r²SCAN run on Mg₂GaSbN₄ (space group Pmn2₁) finished: square root of the per-axis mean-square displacement (MSD) of Mg at 0 K = 0.049 Å, square root of the per-axis mean-square displacement (MSD) of Ga at 0 K = 0.036 Å, square root of the per-axis mean-square displacement (MSD) of Sb at 0 K = 0.030 Å, square root of the per-axis mean-square displacement (MSD) of N at 0 K = 0.052 Å
r2SCAN+rVV10 run on elpasolite Cs₂NaYCl₆ finished: square root of the per-axis mean-square displacement (MSD) of Cs at 0 K = 0.054 Å, square root of the per-axis mean-square displacement (MSD) of Na at 0 K = 0.067 Å, square root of the per-axis mean-square displacement (MSD) of Y at 0 K = 0.042 Å, square root of the per-axis mean-square displacement (MSD) of Cl at 0 K = 0.072 Å
r²SCAN run on monoclinic Ta₆S finished: square root of the per-axis mean-square displacement (MSD) of Ta at 0 K = 0.028 Å, square root of the per-axis mean-square displacement (MSD) of S at 0 K = 0.043 Å
r²SCAN run on Cu₂ZnGeSe₂S₂ (space group Pmn2₁) finished: square root of the per-axis mean-square displacement (MSD) of Cu at 0 K = 0.052 Å, square root of the per-axis mean-square displacement (MSD) of Zn at 0 K = 0.048 Å, square root of the per-axis mean-square displacement (MSD) of Ge at 0 K = 0.040 Å, square root of the per-axis mean-square displacement (MSD) of Se at 0 K = 0.041 Å, square root of the per-axis mean-square displacement (MSD) of S at 0 K = 0.050 Å
r2SCAN+rVV10 run on MgH4S2I2 (space group Cmm2) finished: square root of the per-axis mean-square displacement (MSD) of Mg at 0 K = 0.066 Å, square root of the per-axis mean-square displacement (MSD) of H at 0 K = 0.189 Å, square root of the per-axis mean-square displacement (MSD) of S at 0 K = 0.072 Å, square root of the per-axis mean-square displacement (MSD) of I at 0 K = 0.049 Å
r²SCAN run on Ba₃Te₂O₉ (space group P6₃/mmc) finished: square root of the per-axis mean-square displacement (MSD) of Ba at 0 K = 0.039 Å, square root of the per-axis mean-square displacement (MSD) of Te at 0 K = 0.031 Å, square root of the per-axis mean-square displacement (MSD) of O at 0 K = 0.060 Å
r2SCAN+rVV10 run on Sr3Al2As4 (space group C2/c) finished: square root of the per-axis mean-square displacement (MSD) of Sr at 0 K = 0.045 Å, square root of the per-axis mean-square displacement (MSD) of Al at 0 K = 0.052 Å, square root of the per-axis mean-square displacement (MSD) of As at 0 K = 0.043 Å
r²SCAN run on perovskite TbRhO₃ finished: square root of the per-axis mean-square displacement (MSD) of Tb at 0 K = 0.031 Å, square root of the per-axis mean-square displacement (MSD) of Rh at 0 K = 0.029 Å, square root of the per-axis mean-square displacement (MSD) of O at 0 K = 0.054 Å
r²SCAN run on Tm₄RhIn (space group F4̄3m) finished: square root of the per-axis mean-square displacement (MSD) of Tm at 0 K = 0.036 Å, square root of the per-axis mean-square displacement (MSD) of Rh at 0 K = 0.041 Å, square root of the per-axis mean-square displacement (MSD) of In at 0 K = 0.039 Å
r2SCAN+rVV10 run on ordered Hf₀.₅Zr₀.₅S₂ (space group C2/m) finished: square root of the per-axis mean-square displacement (MSD) of Hf at 0 K = 0.035 Å, square root of the per-axis mean-square displacement (MSD) of Zr at 0 K = 0.042 Å, square root of the per-axis mean-square displacement (MSD) of S at 0 K = 0.049 Å
r²SCAN run on RbBF₄ (space group Pnma) finished: square root of the per-axis mean-square displacement (MSD) of Rb at 0 K = 0.055 Å, square root of the per-axis mean-square displacement (MSD) of B at 0 K = 0.065 Å, square root of the per-axis mean-square displacement (MSD) of F at 0 K = 0.082 Å
r2SCAN+rVV10 run on Mn₂Ga₂S₅ (space group P3̄m1) finished: square root of the per-axis mean-square displacement (MSD) of Mn at 0 K = 0.053 Å, square root of the per-axis mean-square displacement (MSD) of Ga at 0 K = 0.044 Å, square root of the per-axis mean-square displacement (MSD) of S at 0 K = 0.053 Å
r2SCAN+rVV10 run on NaGaTe₂ (space group I4/mcm) finished: square root of the per-axis mean-square displacement (MSD) of Na at 0 K = 0.091 Å, square root of the per-axis mean-square displacement (MSD) of Ga at 0 K = 0.047 Å, square root of the per-axis mean-square displacement (MSD) of Te at 0 K = 0.043 Å
r²SCAN run on Li3As (space group P63/mmc) finished: square root of the per-axis mean-square displacement (MSD) of Li at 0 K = 0.096 Å, square root of the per-axis mean-square displacement (MSD) of As at 0 K = 0.044 Å
r2SCAN+rVV10 run on Ca₄Te₂SeS (space group P2/m) finished: square root of the per-axis mean-square displacement (MSD) of Ca at 0 K = 0.053 Å, square root of the per-axis mean-square displacement (MSD) of Te at 0 K = 0.039 Å, square root of the per-axis mean-square displacement (MSD) of Se at 0 K = 0.043 Å, square root of the per-axis mean-square displacement (MSD) of S at 0 K = 0.055 Å
r2SCAN+U run on Cr2ReO6 (space group P42/mnm) finished: square root of the per-axis mean-square displacement (MSD) of Cr at 0 K = 0.035 Å, square root of the per-axis mean-square displacement (MSD) of Re at 0 K = 0.024 Å, square root of the per-axis mean-square displacement (MSD) of O at 0 K = 0.050 Å